DFT results

With GGA-PBEsol, we obtain for ZnCuAl4O8 (zinc copper aluminum oxide) [F-43m, #216] (pressure: 2 GPa) a magnetic moment of 0.1 μB/atom.